DFT results

[hybrid DFT (HSE06)] cuprite (cuprous oxide), hydrogen–sodium defect pair (H_i–Na_Cu), most stable configuration of each charge state (remark: it may have changed its form; not checked against measurements): hydrostatic strain-induced shift in formation energy for charge state q = +1 at ΔV/V = -1.5%, with EF at the valence band maximum = 62 meV
[hybrid DFT (HSE06)] beta-Ga2O3 [C2/m], Ca on Ga's site next to interstitial H, in its lowest form at each charge (remark: not checked against measurements): formation energy relative to the unstrained crystal at -1.5% hydrostatic volume strain, defect charge 0 = 227 meV, formation energy relative to the unstrained crystal at +1.5% hydrostatic volume strain, defect charge 0 = -224 meV, change in defect formation energy at -2% biaxial strain in the (001) plane for charge state 0 = 520 meV, change in defect formation energy at +2% biaxial strain in the (001) plane for charge state 0 = -507 meV, strain-induced shift in formation energy for charge state q = 0, uniaxial stress along [100], ε = -1% = 82 meV, strain-induced shift in formation energy for charge state q = 0, uniaxial stress along [100], ε = +1% = -79 meV
[hybrid DFT (HSE06)] w-aluminum nitride, hafnium–beryllium defect pair (Hf_Al–Be_Al), most stable configuration of each charge state (remark: not checked against measurements): hydrostatic strain-induced shift in formation energy for charge state q = +1 at ΔV/V = -1.5%, with EF at the valence band maximum = 122 meV, hydrostatic strain-induced shift in formation energy for charge state q = +1 at ΔV/V = +1.5%, with EF at the valence band maximum = -123 meV, change in defect formation energy at -2% biaxial strain in the (001) plane for charge state +1, with the Fermi level at the VBM = 70 meV, change in defect formation energy at +2% biaxial strain in the (001) plane for charge state +1, with the Fermi level at the VBM = -96 meV, ΔE_form (-1% strain, uniaxial stress ∥ [100], q = +1, EF at VBM, most stable orientation) = 6 meV, ΔE_form (+1% strain, uniaxial stress ∥ [100], q = +1, EF at VBM, most stable orientation) = -17 meV
[hybrid DFT (HSE06)] 3C-silicon carbide [F-43m], aluminum–aluminum defect pair (Al_Si–Al_Si), most stable configuration of each charge state (remark: the pair may not be bound; not checked against measurements): hydrostatic strain-induced shift in formation energy for charge state q = -2 at ΔV/V = -1.5%, with EF at the valence band maximum = 173 meV, hydrostatic strain-induced shift in formation energy for charge state q = -2 at ΔV/V = +1.5%, with EF at the valence band maximum = -172 meV, formation energy shift for q = -2 at EF = EV under -2% in-plane biaxial strain on (001), energetically preferred orientation = 100 meV, formation energy shift for q = -2 at EF = EV under +2% in-plane biaxial strain on (001), energetically preferred orientation = -632 meV, ΔE_form (-1% strain, uniaxial stress ∥ [110], q = -2, EF at VBM, most stable orientation) = -69 meV, ΔE_form (+1% strain, uniaxial stress ∥ [110], q = -2, EF at VBM, most stable orientation) = -165 meV
[hybrid DFT (HSE06)] bixbyite indium oxide [Ia-3], vacancy–gallium defect pair (V_In–Ga_In), most stable configuration of each charge state (remark: not checked against measurements): hydrostatic strain-induced shift in formation energy for charge state q = -1 at ΔV/V = -1.5%, with EF at the valence band maximum = -137 meV, formation energy shift for q = -1 at EF = EV under -2% in-plane biaxial strain on (001), energetically preferred orientation = -431 meV, formation energy shift for q = -1 at EF = EV under +2% in-plane biaxial strain on (001), energetically preferred orientation = -29 meV, ΔE_form (-1% strain, uniaxial stress ∥ [110], q = -1, EF at VBM, most stable orientation) = -119 meV, ΔE_form (+1% strain, uniaxial stress ∥ [110], q = -1, EF at VBM, most stable orientation) = -8 meV
[hybrid DFT (HSE06)] wurtzite ZnO [P63mc], Se on O's site, in its lowest form at each charge (remark: not checked against measurements): formation energy relative to the unstrained crystal at -1.5% hydrostatic volume strain, defect charge 0 = 219 meV, formation energy relative to the unstrained crystal at +1.5% hydrostatic volume strain, defect charge 0 = -213 meV, change in defect formation energy at -2% biaxial strain in the (001) plane for charge state 0 = 288 meV, change in defect formation energy at +2% biaxial strain in the (001) plane for charge state 0 = -298 meV, strain-induced shift in formation energy for the lowest-energy defect orientation, uniaxial stress along [100], -1% strain, q = 0 = 40 meV, strain-induced shift in formation energy for the lowest-energy defect orientation, uniaxial stress along [100], +1% strain, q = 0 = -42 meV
[hybrid DFT (HSE06)] alpha-quartz germanium dioxide, aluminum–aluminum defect pair (Al_Ge–Al_Ge), most stable configuration of each charge state (remark: the pair may not be bound; not checked against measurements): hydrostatic strain-induced shift in formation energy for charge state q = -2 at ΔV/V = -1.5%, with EF at the valence band maximum = 22 meV, hydrostatic strain-induced shift in formation energy for charge state q = -2 at ΔV/V = +1.5%, with EF at the valence band maximum = -28 meV, change in defect formation energy at -2% biaxial strain in the (001) plane for charge state -2, with the Fermi level at the VBM = 36 meV, change in defect formation energy at +2% biaxial strain in the (001) plane for charge state -2, with the Fermi level at the VBM = -107 meV, ΔE_form (-1% strain, uniaxial stress ∥ [100], q = -2, EF at VBM, most stable orientation) = 12 meV, ΔE_form (+1% strain, uniaxial stress ∥ [100], q = -2, EF at VBM, most stable orientation) = -24 meV
[hybrid DFT (HSE06)] wurtzite gallium nitride, beryllium–iron defect pair (Be_i–Fe_Ga), most stable configuration of each charge state (remark: not checked against measurements): hydrostatic strain-induced shift in formation energy for charge state q = +2 at ΔV/V = -1.5%, with EF at the valence band maximum = 145 meV, hydrostatic strain-induced shift in formation energy for charge state q = +2 at ΔV/V = +1.5%, with EF at the valence band maximum = -143 meV, change in defect formation energy at -2% biaxial strain in the (001) plane for charge state +2, with the Fermi level at the VBM = 320 meV, change in defect formation energy at +2% biaxial strain in the (001) plane for charge state +2, with the Fermi level at the VBM = -52 meV, ΔE_form (-1% strain, uniaxial stress ∥ [100], q = +2, EF at VBM, most stable orientation) = 119 meV, ΔE_form (+1% strain, uniaxial stress ∥ [100], q = +2, EF at VBM, most stable orientation) = 13 meV
[hybrid DFT (HSE06)] monoclinic HfO2 [P21/c], C on O's site next to W on Hf's site, in its lowest form at each charge (remark: the supercell may bias an open shell's anisotropy; not checked against measurements): hydrostatic strain-induced shift in formation energy for charge state q = -1 at ΔV/V = -1.5%, with EF at the valence band maximum = 68 meV, hydrostatic strain-induced shift in formation energy for charge state q = -1 at ΔV/V = +1.5%, with EF at the valence band maximum = -45 meV, change in defect formation energy at -2% biaxial strain in the (001) plane for charge state -1, with the Fermi level at the VBM = -17 meV, change in defect formation energy at +2% biaxial strain in the (001) plane for charge state -1, with the Fermi level at the VBM = 28 meV, formation energy relative to the unstrained crystal at -1% strain under [100] uniaxial stress, charge -1, Fermi energy at the valence band edge = 43 meV, formation energy relative to the unstrained crystal at +1% strain under [100] uniaxial stress, charge -1, Fermi energy at the valence band edge = -40 meV
[hybrid DFT (HSE06)] hafnium silicate [I4_1/amd], aluminum–aluminum defect pair (Al_Si–Al_Si), most stable configuration of each charge state (remark: not checked against measurements): formation energy relative to the unstrained crystal at -1.5% hydrostatic volume strain, defect charge 0 = 181 meV, formation energy relative to the unstrained crystal at +1.5% hydrostatic volume strain, defect charge 0 = -187 meV, change in defect formation energy at -2% biaxial strain in the (001) plane for charge state 0 = 53 meV, change in defect formation energy at +2% biaxial strain in the (001) plane for charge state 0 = -63 meV, strain-induced shift in formation energy for the lowest-energy defect orientation, uniaxial stress along [100], -1% strain, q = 0 = -8 meV, strain-induced shift in formation energy for the lowest-energy defect orientation, uniaxial stress along [100], +1% strain, q = 0 = -38 meV
[hybrid DFT (HSE06)] diamond cubic silicon [Fd-3m], nickel–sulfur defect pair (Ni_i–S_Si), most stable configuration of each charge state: hydrostatic strain-induced shift in formation energy for charge state q = +2 at ΔV/V = -1.5%, with EF at the valence band maximum = 65 meV, hydrostatic strain-induced shift in formation energy for charge state q = +2 at ΔV/V = +1.5%, with EF at the valence band maximum = -64 meV, formation energy shift for q = +2 at EF = EV under -2% in-plane biaxial strain on (001), energetically preferred orientation = 240 meV, formation energy shift for q = +2 at EF = EV under +2% in-plane biaxial strain on (001), energetically preferred orientation = 184 meV, ΔE_form (-1% strain, uniaxial stress ∥ [110], q = +2, EF at VBM, most stable orientation) = 149 meV, ΔE_form (+1% strain, uniaxial stress ∥ [110], q = +2, EF at VBM, most stable orientation) = 17 meV
[hybrid DFT (HSE06)] magnesium oxide [Fm-3m], scandium–scandium defect pair (Sc_Mg–Sc_Mg), most stable configuration of each charge state (remark: the supercell may bias an open shell's anisotropy; not checked against measurements): hydrostatic strain-induced shift in formation energy for charge state q = +1 at ΔV/V = -1.5%, with EF at the valence band maximum = 152 meV, hydrostatic strain-induced shift in formation energy for charge state q = +1 at ΔV/V = +1.5%, with EF at the valence band maximum = -144 meV, formation energy shift for q = +1 at EF = EV under -2% in-plane biaxial strain on (001), energetically preferred orientation = 353 meV, formation energy shift for q = +1 at EF = EV under +2% in-plane biaxial strain on (001), energetically preferred orientation = -228 meV, ΔE_form (-1% strain, uniaxial stress ∥ [110], q = +1, EF at VBM, most stable orientation) = 79 meV, ΔE_form (+1% strain, uniaxial stress ∥ [110], q = +1, EF at VBM, most stable orientation) = -48 meV
[hybrid DFT (HSE06)] monoclinic zirconia, tantalum–chlorine defect pair (Ta_Zr–Cl_O), most stable configuration of each charge state (remark: not checked against measurements): hydrostatic strain-induced shift in formation energy for charge state q = -2 at ΔV/V = -1.5%, with EF at the valence band maximum = 176 meV, hydrostatic strain-induced shift in formation energy for charge state q = -2 at ΔV/V = +1.5%, with EF at the valence band maximum = -166 meV, change in defect formation energy at -2% biaxial strain in the (001) plane for charge state -2, with the Fermi level at the VBM = 902 meV, change in defect formation energy at +2% biaxial strain in the (001) plane for charge state -2, with the Fermi level at the VBM = -743 meV, formation energy relative to the unstrained crystal at -1% strain under [100] uniaxial stress, charge -2, Fermi energy at the valence band edge = 148 meV, formation energy relative to the unstrained crystal at +1% strain under [100] uniaxial stress, charge -2, Fermi energy at the valence band edge = -152 meV
[hybrid DFT (HSE06)] zinc-blende gallium arsenide [F-43m], interstitial tantalum atom, most stable configuration of each charge state: hydrostatic strain-induced shift in formation energy for charge state q = +2 at ΔV/V = -1.5%, with EF at the valence band maximum = 113 meV, hydrostatic strain-induced shift in formation energy for charge state q = +2 at ΔV/V = +1.5%, with EF at the valence band maximum = -106 meV, formation energy shift for q = +2 at EF = EV under -2% in-plane biaxial strain on (001), energetically preferred orientation = 344 meV, formation energy shift for q = +2 at EF = EV under +2% in-plane biaxial strain on (001), energetically preferred orientation = 120 meV, ΔE_form (-1% strain, uniaxial stress ∥ [110], q = +2, EF at VBM, most stable orientation) = 160 meV, ΔE_form (+1% strain, uniaxial stress ∥ [110], q = +2, EF at VBM, most stable orientation) = 27 meV
[hybrid DFT (HSE06)] α-alumina, fluorine–calcium defect pair (F_O–Ca_Al), most stable configuration of each charge state (remark: the supercell may bias an open shell's anisotropy; not checked against measurements): hydrostatic strain-induced shift in formation energy for charge state q = +1 at ΔV/V = -1.5%, with EF at the valence band maximum = 324 meV, hydrostatic strain-induced shift in formation energy for charge state q = +1 at ΔV/V = +1.5%, with EF at the valence band maximum = -323 meV, change in defect formation energy at -2% biaxial strain in the (001) plane for charge state +1, with the Fermi level at the VBM = 769 meV, change in defect formation energy at +2% biaxial strain in the (001) plane for charge state +1, with the Fermi level at the VBM = -564 meV, ΔE_form (-1% strain, uniaxial stress ∥ [100], q = +1, EF at VBM, most stable orientation) = 87 meV, ΔE_form (+1% strain, uniaxial stress ∥ [100], q = +1, EF at VBM, most stable orientation) = -151 meV
[hybrid DFT (HSE06)] tetragonal rutile tin dioxide, antimony-on-tin substitution, most stable configuration of each charge state (remark: not checked against measurements): hydrostatic strain-induced shift in formation energy for charge state q = +1 at ΔV/V = -1.5%, with EF at the valence band maximum = -56 meV, hydrostatic strain-induced shift in formation energy for charge state q = +1 at ΔV/V = +1.5%, with EF at the valence band maximum = 53 meV, change in defect formation energy at -2% biaxial strain in the (001) plane for charge state +1, with the Fermi level at the VBM = -102 meV, change in defect formation energy at +2% biaxial strain in the (001) plane for charge state +1, with the Fermi level at the VBM = 69 meV, formation energy relative to the unstrained crystal at -1% strain under [100] uniaxial stress, charge +1, Fermi energy at the valence band edge = -11 meV, formation energy relative to the unstrained crystal at +1% strain under [100] uniaxial stress, charge +1, Fermi energy at the valence band edge = 7 meV
[hybrid DFT (HSE06)] α-quartz silica [P3_221], hafnium–fluorine defect pair (Hf_Si–F_O), most stable configuration of each charge state (remark: not checked against measurements): hydrostatic strain-induced shift in formation energy for charge state q = -1 at ΔV/V = -1.5%, with EF at the valence band maximum = 98 meV, hydrostatic strain-induced shift in formation energy for charge state q = -1 at ΔV/V = +1.5%, with EF at the valence band maximum = -96 meV, change in defect formation energy at -2% biaxial strain in the (001) plane for charge state -1, with the Fermi level at the VBM = 265 meV, change in defect formation energy at +2% biaxial strain in the (001) plane for charge state -1, with the Fermi level at the VBM = -249 meV, ΔE_form (-1% strain, uniaxial stress ∥ [100], q = -1, EF at VBM, most stable orientation) = 12 meV, ΔE_form (+1% strain, uniaxial stress ∥ [100], q = -1, EF at VBM, most stable orientation) = -120 meV
[hybrid DFT (HSE06)] zinc-blende ZnSe, nitrogen–lithium defect pair (N_Se–Li_Zn), most stable configuration of each charge state (remark: the pair may not be bound; not checked against measurements): hydrostatic strain-induced shift in formation energy for charge state q = -2 at ΔV/V = -1.5%, with EF at the valence band maximum = -161 meV, hydrostatic strain-induced shift in formation energy for charge state q = -2 at ΔV/V = +1.5%, with EF at the valence band maximum = 146 meV, formation energy shift for q = -2 at EF = EV under -2% in-plane biaxial strain on (001), energetically preferred orientation = -309 meV, formation energy shift for q = -2 at EF = EV under +2% in-plane biaxial strain on (001), energetically preferred orientation = -39 meV, ΔE_form (-1% strain, uniaxial stress ∥ [110], q = -2, EF at VBM, most stable orientation) = -140 meV, ΔE_form (+1% strain, uniaxial stress ∥ [110], q = -2, EF at VBM, most stable orientation) = -15 meV
[hybrid DFT (HSE06)] HfZrO4 [Pc], Al on Zr's site next to Ta on Hf's site, an ordered alloy, in its lowest form at each charge (remark: not checked against measurements): formation energy relative to the unstrained crystal at -1.5% hydrostatic volume strain, defect charge 0 = -136 meV, formation energy relative to the unstrained crystal at +1.5% hydrostatic volume strain, defect charge 0 = 110 meV, change in defect formation energy at -2% biaxial strain in the (001) plane for charge state 0 = -312 meV, change in defect formation energy at +2% biaxial strain in the (001) plane for charge state 0 = 95 meV, strain-induced shift in formation energy for charge state q = 0, uniaxial stress along [100], ε = -1% = 9 meV, strain-induced shift in formation energy for charge state q = 0, uniaxial stress along [100], ε = +1% = -31 meV
[hybrid DFT (HSE06)] wurtzite beryllium oxide [P6_3mc], fluorine–fluorine defect pair (F_O–F_O), most stable configuration of each charge state (remark: not checked against measurements): hydrostatic strain-induced shift in formation energy for charge state q = -2 at ΔV/V = -1.5%, with EF at the valence band maximum = 382 meV, hydrostatic strain-induced shift in formation energy for charge state q = -2 at ΔV/V = +1.5%, with EF at the valence band maximum = -380 meV, change in defect formation energy at -2% biaxial strain in the (001) plane for charge state -2, with the Fermi level at the VBM = 536 meV, change in defect formation energy at +2% biaxial strain in the (001) plane for charge state -2, with the Fermi level at the VBM = -890 meV, ΔE_form (-1% strain, uniaxial stress ∥ [100], q = -2, EF at VBM, most stable orientation) = -3 meV, ΔE_form (+1% strain, uniaxial stress ∥ [100], q = -2, EF at VBM, most stable orientation) = -237 meV
[hybrid DFT (HSE06)] cubic diamond (carbon), hydrogen–tin defect pair (H_i–Sn_C), most stable configuration of each charge state (remark: the pair may not be bound): formation energy relative to the unstrained crystal at -1.5% hydrostatic volume strain, defect charge 0 = 940 meV, formation energy relative to the unstrained crystal at +1.5% hydrostatic volume strain, defect charge 0 = -919 meV, change in defect formation energy at -2% biaxial strain in the (001) plane, most favorable orientation, charge state 0 = 1908 meV, change in defect formation energy at +2% biaxial strain in the (001) plane, most favorable orientation, charge state 0 = -2293 meV, strain-induced shift in formation energy for the lowest-energy defect orientation, uniaxial stress along [110], -1% strain, q = 0 = 461 meV, strain-induced shift in formation energy for the lowest-energy defect orientation, uniaxial stress along [110], +1% strain, q = 0 = -684 meV
[hybrid DFT (HSE06)] CuAu-I ordered InGaAs2, vacancy–zinc defect pair (V_As–Zn_Ga), ordered alloy, ground-state structure in each charge state (remark: a charge isn't stable at this strain; not checked against measurements): hydrostatic strain-induced shift in formation energy for charge state q = +2 at ΔV/V = -1.5%, with EF at the valence band maximum = 141 meV, change in defect formation energy at -2% biaxial strain in the (001) plane for charge state +2, with the Fermi level at the VBM = 323 meV, ΔE_form (-1% strain, uniaxial stress ∥ [100] of tetragonal cell, q = +2, EF at VBM, most stable orientation) = 132 meV